Within harmonic transition-state theory on RPBE//rev-vdW-DF2, the reaction N2H4* → 2 NH2* on Ru(0001) precovered with 1.9 chd per nm² (1.59 nm² cell, chd: 1,3-cyclohexadiene) (remark: any barrier to entering the layer is left out) is found to have a log10 of the reaction probability per collision from the gas (300 °C, if the layer doesn't block it) of -4.4.
Within HSE06 + transition-state theory with a kT/h prefactor, a Ga dangling bond back-bonded to three As atoms near the HfO2/GaAs(110) interface (1.0 Å into the GaAs from interface 2, the lower (110) face of GaAs against HfO2, total charge 0, reaction: Ga• + HCl → Ga-Cl + H) (remark: one path at one site in one model; the released atom ends up bonded, not free; an end point may not be fully relaxed; not checked against measurements) is found to have a log10 of the zero-point-corrected forward rate per second (at 125 °C) of 9.9, a log10 of the zero-point-corrected forward rate per second (at 400 °C) of 11.3, a log10 of the zero-point-corrected reverse rate per second (at 125 °C) of -3.0 and a log10 of the zero-point-corrected reverse rate per second (at 400 °C) of 3.7.